Calculated properties

formula & symmetry & case & method & remark & ΔEf [eV] \\
\hline
YScInN3 & P3m1 & neutral Sc-on-In antisite, 24-atom cell, from the pure elements & SevenNet-0 (machine-learned potential) & - & -4.59 \\
zinc-blende AlAs & F-43m & neutral Al interstitial, supercell size: 32 atoms, chemical potential limit: As-rich & PBE & - & 4.60 \\
O8Si3Sn & Immm & neutral Si vacancy (4-fold site), relative to the pure elements, supercell of 36 atoms & MACE-MPA-0 (machine-learned potential) & - & 11.37 \\
CdMgSSe & P3m1 & neutral S-on-Se antisite defect, relative to the pure elements, supercell of 36 atoms & r2SCAN & - & -0.25 \\
Al2InN3 & Cm & neutral In vacancy (site 1 of 2), relative to the pure elements, supercell of 36 atoms & PBE & - & 5.45 \\
Al4N3P & P-43m & neutral N-on-P antisite defect, relative to the pure elements, supercell of 64 atoms & PET-OMAD-S (machine-learned potential) & - & -3.30 \\
cubic ZrO2 & Fm-3m & neutral Zr vacancy, 24-atom cell, Zr-rich & PET-OMat-S+D3(BJ) (machine-learned potential) & - & 16.31 \\
2H-MoSe2 & P63/mmc & neutral Mo-on-Se antisite, under +3.6% of biaxial strain in the (0001) plane, 24-atom cell, Mo-rich & PET-OMat-S (machine-learned potential) & doubtful: it includes the strain energy of another functional's geometry & 3.73 \\
Cu & I4/mmm & neutral Cu interstitial, referenced to the elemental phases, 27 atoms per supercell, biaxial ε∥ = -0.8% in (001) & PBE & doubtful & 4.51 \\
GeSi & P3m1 & neutral Ge vacancy (next to 4 Ge), supercell size: 24 atoms, chemical potential limit: Ge-rich & PBEsol & doubtful: it includes the strain energy of another functional's geometry & 2.58 \\
half-Heusler PtSnTi & F-43m & neutral Ti-on-Pt antisite defect, relative to the pure elements, supercell of 24 atoms & PBEsol & - & 4.47 \\
zinc-blende InP & - & neutral P vacancy, supercell size: 32 atoms, chemical potential limit: P-rich & PET-OMat-S (machine-learned potential) & - & 2.18 \\
Ge2Si3Sn & P3m1 & neutral Sn vacancy, biaxially strained by +1% in the (0001) plane (ordered-cell indices), supercell of 24 atoms, chemical potentials of the pure elements & PBEsol & - & 1.85 \\
C2Si3 & R-3m & neutral C-on-Si antisite defect (next to 1 C), supercell size: 40 atoms, chemical potential limit: Si-rich & PBE & - & -0.53 \\
I2SSb2Se & Pmn21 & neutral Li interstitial, relative to the pure elements, supercell of 24 atoms & SevenNet-0+D3(BJ) (machine-learned potential) & - & -1.80 \\
Mo2NbS8V & P-6m2 & neutral vanadium interstitial, relative to the pure elements, supercell of 36 atoms & rVV10 & - & -0.92 \\